AlF3, knocked-on aluminum atom, α-AlF3 structure, bonded to 6 F, 176-atom cell at 0 K, kicked along [-0.28 1 -0.72 -0.28], 24° from pointing at a bonded neighbour, on a line that passes 0.8 Å from the F atom 1.6 Å ahead, one trajectory after a recoil of 74 eV by DFT-r2SCAN (remark: not checked against measurements) → energy stored in the relaxed damage 12.57 eV
Sb2Te3, knocked-on antimony atom, tetradymite structure, bonded to 6 Te, 140-atom cell at 0 K, at r2SCAN+rVV10's lattice, kicked along [-0.07 1 -0.93 -0.04], 44° from pointing at a bonded neighbour, on a line that passes 2.0 Å from the Sb atom 3.8 Å ahead, one trajectory after a recoil of 9.95 eV by HSE06 on r2SCAN geometries (remark: not checked against measurements) → energy stored in the relaxed damage 2.57 eV
AlAs (F-43m), recoiling Al atom, bonded to 4 As, 144-atom cell at 0 K, kicked about 3° off [-1-1-1], 68° from pointing at a bonded neighbour, on a line that passes 2.1 Å from the As atom 4.2 Å ahead by r2SCAN molecular dynamics (remark: not checked against measurements) → energy stored in the relaxed damage (after a recoil of 9.09 eV) 5.43 eV, energy stored in the relaxed damage (after a recoil of 9.95 eV) 5.43 eV
BN (F-43m), knocked-on nitrogen atom, bonded to 4 B, 184-atom cell at 0 K, kicked along [-0.08 -1 -0.75], 33° from pointing at a bonded neighbour, on a line that passes 0.4 Å from the N atom 2.5 Å ahead by r2SCAN molecular dynamics (remark: not checked against measurements) → energy stored in the relaxed damage (after a recoil of 32.6 eV) 14.61 eV, energy stored in the relaxed damage (after a recoil of 35.7 eV) 14.61 eV
ordered In0.5Ga0.5As, knocked-on arsenic atom, CuAu-ordered zinc blende structure, bonded to 2 Ga and 2 In, 144-atom cell at 0 K, kicked about 3° off [1-1-1], 66° from pointing at a bonded neighbour, on a line that passes 2.3 Å from the As atom 3.7 Å ahead, one trajectory after a recoil of 10.9 eV by PBEsol on r2SCAN geometries (remark: not checked against measurements) → energy stored in the relaxed damage 5.16 eV
GaSb (F-43m), recoiling Ga atom, bonded to 4 Sb, 144-atom cell at 0 K, kicked about 3° off [100], 53° from pointing at a bonded neighbour, on a line that passes 2.0 Å from the Sb atom 4.7 Å ahead, one trajectory after a recoil of 13.1 eV by PBEsol on r2SCAN geometries (remark: not checked against measurements) → energy stored in the relaxed damage 1.21 eV
AlSb (F-43m), knocked-on aluminum atom, bonded to 4 Sb, 144-atom cell at 0 K, kicked along [0.34 0.92 -1], 49° from pointing at a bonded neighbour, on a line that passes 1.1 Å from the Al atom 4.2 Å ahead, one trajectory after a recoil of 7.57 eV by RPBE on r2SCAN geometries (remark: not checked against measurements) → energy stored in the relaxed damage 3.89 eV
SiC (P63mc), knocked-on silicon atom, 4H polytype, on one of the polytype's inequivalent sites, bonded to 4 C, 192-atom cell at 0 K, kicked along [1 -0.61 -0.39 0.7], 33° from pointing at a bonded neighbour, on a line that passes 0.7 Å from the Si atom 3.0 Å ahead, one trajectory after a recoil of 81 eV by HSE06 on r2SCAN geometries (remark: not checked against measurements) → energy stored in the relaxed damage 6.35 eV
Si2N2O, knocked-on silicon atom, sinoite structure, axes c < b < a, bonded to 3 N and 1 O, 200-atom cell at 0 K, kicked along [0.15 0.22 -1], 48° from pointing at a bonded neighbour, on a line that passes 0.8 Å from the N atom 3.1 Å ahead, one trajectory after a recoil of 61.6 eV by PBEsol on r2SCAN geometries (remark: not checked against measurements) → energy stored in the relaxed damage 6.13 eV
GaP (F-43m), knocked-on phosphorus atom, bonded to 4 Ga, 144-atom cell at 0 K, kicked along [1 0.08 0.09], 55° from pointing at a bonded neighbour, on a line that passes 1.4 Å from the Ga atom 4.3 Å ahead, one trajectory after a recoil of 15.7 eV by DFT-r2SCAN (remark: not checked against measurements) → energy stored in the relaxed damage 7.65 eV
GaN (P63mc), recoiling N atom, wurtzite structure, bonded to 4 Ga, 192-atom cell at 0 K, kicked along [-1 0.57 0.43 0.55], 33° from pointing at a bonded neighbour, on a line that passes 1.1 Å from the Ga atom 1.6 Å ahead, one trajectory after a recoil of 17.2 eV by RPBE on r2SCAN geometries (remark: not checked against measurements) → energy stored in the relaxed damage 7.74 eV
ZnGaInO4, knocked-on oxygen atom, layered, Ga/Zn-ordered structure, axes b < a < c, bonded to 3 In and 1 Zn, 182-atom cell at 0 K, kicked along [0.04 1 0.49], 31° from pointing at a bonded neighbour, on a line that passes 1.1 Å from the O atom 2.6 Å ahead, one trajectory after a recoil of 20.6 eV by RPBE on r2SCAN geometries (remark: not checked against measurements) → energy stored in the relaxed damage 6.00 eV
Si3N4, recoiling Si atom, β-Si3N4 structure, bonded to 4 N, 182-atom cell at 0 K, kicked along [-0.54 0.06 0.49 -1], 34° from pointing at a bonded neighbour, on a line that passes 0.3 Å from the Si atom 3.0 Å ahead, one trajectory after a recoil of 97.2 eV by HSE06 on r2SCAN geometries (remark: not checked against measurements) → energy stored in the relaxed damage 19.98 eV
HfO2, recoiling O atom, monoclinic baddeleyite structure, axes a < b < c, β = 99°, bonded to 3 Hf, 192-atom cell at 0 K, kicked about 3° off [010], 40° from pointing at a bonded neighbour, on a line that passes 1.2 Å from the O atom 2.5 Å ahead, one trajectory after a recoil of 22.6 eV by RPBE on r2SCAN geometries (remark: not checked against measurements) → energy stored in the relaxed damage 4.80 eV
WS2, knocked-on sulfur atom, 2H polytype, bonded to 3 W, 150-atom cell at 0 K, at r2SCAN+rVV10's lattice, kicked along [-1 0.04 0.96 0.42], 4° from pointing at a bonded neighbour, on a line that passes 0.2 Å from the W atom 2.4 Å ahead, one trajectory after a recoil of 17.2 eV by DFT-r2SCAN (remark: not checked against measurements) → energy stored in the relaxed damage 6.59 eV